formula; symmetry; system; functional; remark; result
tetragonal SrTiO3; I4/mcm; Os on Ti's site, net spin 2 μB at charge +2 and 3 μB at charge +1; DD-r2SCAN; "depends on the cell's size; may include a distortion of the host itself"; "ε(2+/+) − E_v 1.39 eV; E_c − ε(2+/+) 2.36 eV"
β-silicon nitride; -; P-vacancy pair (P_{Si}–V_{N}), N site in a shell of 3 Si, mean radius 1.74 Å, charge states -1 and -2 with net moments of 1 μB and 0 μB respectively; DD-r2SCAN; one charge is never the lowest (negative U); "ε(-/2-) − E_v 4.86 eV; E_c − ε(-/2-) 2.09 eV"
Al2SbAs; P-4m2; interstitial Ag, an ordered alloy; DD-RSH-CAM + a hydrogenic model with r2SCAN's band mass; "a lower state may be missing; spin-orbit coupling matters here, and is left out; less sure for a partly filled d or f shell; this method missed its lab check"; "ε(+/0) − E_v 1.40 eV; donor ionization energy (+/0) 0.02 eV"
tetragonal germanium dioxide; -; substitutional Co on the Ge site, N↑ − N↓ equivalent to 0 μB at q = -1 and 1 μB at q = -2, higher-lying local minimum at q = -2; HSE06; a lower electronic state was found; "ε(-/2-) − E_v 3.77 eV; E_c − ε(-/2-) 0.01 eV"
Al7GaN8; Cm; Pd in an interstitial position, atomically ordered alloy; G0W0 from r2SCAN + r2SCAN relaxation energies; "a lower state may be missing; less sure for a partly filled d or f shell; a charge may not be stable; an unsure finite-size correction; the host's gap may be too narrow; not converged with the cell's size; not checked against measurements"; ε(4+/3+) − E_v 0.01 eV
wurtzite gallium nitride; -; substitutional Nb on the Ga site, most favourable atomic arrangement for each defect charge; DD-r2SCAN; not checked against measurements; "ε(2+/+) − E_v 2.53 eV; pressure coefficient of ε(+2/+1) − E_V -3 meV/GPa; rate of change with pressure of E_C − E_T for the (+2/+1) level 40 meV/GPa"
cubic gallium arsenide; -; C-vacancy pair (C_{As}–V_{Ga}), N↑ − N↓ equivalent to 1 μB at q = -1 and 2 μB at q = -2, higher-lying local minimum at q = -1; DD-r2SCAN; "may be a broken-symmetry spin state; the pair isn't bound at some charges"; "ε(-/2-) − E_v 0.37 eV; E_c − ε(-/2-) 0.98 eV"
AlGa7As8; F-43m; substitutional Ca on the Al site, atomically ordered alloy; DD-RSH-CAM; "spin-orbit coupling matters here, and is left out; may be too deep; this method missed its lab check"; "acceptor ionization energy (0/-) 0.36 eV; E_c − ε(0/-) 1.35 eV"
Si2CN4 (silicon carbodiimide nitride); Aea2; substitutional Rh on the Si site; HSE06; "less sure for a partly filled d or f shell; the host's gap may be too narrow"; "ε(+/0) − E_v 0.85 eV; donor ionization energy (+/0) 4.93 eV; acceptor ionization energy (0/-) 2.03 eV; E_c − ε(0/-) 3.75 eV; ε(-/2-) − E_v 3.69 eV; E_c − ε(-/2-) 2.09 eV"
rhombohedral bismuth selenide; R-3m; substitutional Si on the Se site, 6c site, 3-fold coordinated by bismuth, average site–Bi distance 2.85 Å; DD-RSH-CAM; "spin-orbit coupling matters here, and is left out; this method missed its lab check"; "ε(4+/0) − E_v 0.51 eV; E_c − ε(4+/0) 0.23 eV"
ZrSiO4 (zirconium silicate); I4_1/amd; substitutional Ru on the Zr site; DD-RSH-CAM; "less sure for a partly filled d or f shell; a charge may not be stable; the carriers may be the host's own"; "ε(2-/4-) − E_v 7.70 eV; E_c − ε(2-/4-) 0.29 eV"
Al3InAs4; P-43m; substitutional Ir on the Al site, atomically ordered alloy; r2SCAN with HSE06 band edges; "spin-orbit coupling matters here, and is left out; less sure for a partly filled d or f shell"; "ε(+/0) − E_v 0.77 eV; donor ionization energy (+/0) 1.38 eV; acceptor ionization energy (0/-) 1.49 eV; E_c − ε(0/-) 0.67 eV; ε(-/2-) − E_v 1.81 eV; E_c − ε(-/2-) 0.34 eV"
gallium antimonide-I; -; substitutional Ba on the Ga site; r2SCAN+rVV10 with HSE06 band edges; "an unsure finite-size correction; not converged with the cell's size; spin-orbit coupling matters here, and is left out; a charge may not be stable; this method missed its lab check"; "ε(+/0) − E_v 0.18 eV; donor ionization energy (+/0) 0.69 eV; acceptor ionization energy (0/-) 0.38 eV; E_c − ε(0/-) 0.50 eV"
Al3GaP4; P-43m; substitutional Pb on the Al site, atomically ordered alloy; DD-RSH-CAM; "spin-orbit coupling matters here, and is left out; a lower state may be missing; this method missed its lab check"; "ε(+/0) − E_v 2.02 eV; donor ionization energy (+/0) 0.44 eV"
HfZrO4 (HZO); Pc; Al-Ti pair (Al_{Zr}–Ti_{Hf}), ordered alloy, ground-state structure in each charge state; DD-r2SCAN; "its two charges lie on unlike sites or axes; not checked against measurements"; "ε(-/2-) − E_v 4.29 eV; pressure coefficient of ε(-1/-2) − E_V 25 meV/GPa; rate of change with pressure of E_C − E_T for the (-1/-2) level -12 meV/GPa"
Ge4SeS3; P-1; interstitial Ag, an ordered alloy; DD-RSH-CAM; "a lower state may be missing; less sure for a partly filled d or f shell; this method missed its lab check"; "ε(+/-) − E_v 1.18 eV; E_c − ε(+/-) 0.40 eV"
additional zinc atom in an amorphous SiBCN matrix containing 8% hydrogen; -; mean over the most stable site of each cell; HSE06 on r2SCAN geometries; "not checked against measurements; the glass is a bond-switching model; the guest binds to a flaw of the glass in some cells; charge or spin leaves the guest in some cells; a charge between them is left out, as it didn't stay on the guest"; ε(2+/0) − E_v 0.75 eV
baddeleyite-type hafnium oxide; -; Ni in an interstitial position, overall spin moment 1 μB when the defect charge is +1, 0 μB when it is 0; HSE06; -; "ε(+/0) − E_v 4.56 eV; donor ionization energy (+/0) 1.16 eV"
BN; F-43m; Ni on B's site, net spin 2 μB at charge +1 and 3 μB at charge 0; HISS; this method missed its lab check; "ε(+/0) − E_v 0.25 eV; donor ionization energy (+/0) 6.41 eV"
monoclinic ZrO2; P21/c; As on Zr's site, net spin 1 μB at charge 0 and 0 μB at charge -1; DD-r2SCAN; one charge is never the lowest (negative U); "acceptor ionization energy (0/-) 2.20 eV; E_c − ε(0/-) 3.81 eV"
diamond cubic silicon; -; Pt-Sb pair (Pt_{Si}–Sb_{Si}), most favourable atomic arrangement for each defect charge; r2SCAN; the spin is unsure; "acceptor ionization energy (0/-) 0.74 eV; pressure coefficient of ε(0/-1) − E_V -1 meV/GPa; rate of change with pressure of E_C − E_T for the (0/-1) level -17 meV/GPa"
Al7BN8; Cm; Cr on Al's site, an ordered alloy, on the 4b site with 4 N neighbours at a mean 1.90 Å; DD-RSH-CAM; "less sure for a partly filled d or f shell; a charge may not be stable; this method missed its lab check"; "ε(3+/2+) − E_v 0.10 eV; E_c − ε(3+/2+) 5.79 eV"
zinc-blende ZnTe; -; Au in an interstitial position; HSE06; "a lower state may be missing; spin-orbit coupling matters here, and is left out; less sure for a partly filled d or f shell; a charge may not be stable; this method missed its lab check"; "ε(+/0) − E_v 1.80 eV; donor ionization energy (+/0) 0.52 eV; acceptor ionization energy (0/-) 1.89 eV; E_c − ε(0/-) 0.43 eV"
Ni_S point defect in suspended monolayer 1T-HfS2; -; -; HSE06; "the same atoms are lower as another defect; such values missed their lab check"; "ε(2+/+) − E_v 0.87 eV; E_c − ε(2+/+) 1.32 eV; (+2/+1) charge transition level relative to the vacuum level -6.19 eV; ε(+/0) − E_v 1.58 eV; donor ionization energy (+/0) 0.60 eV; (+1/0) charge transition level relative to the vacuum level -5.48 eV"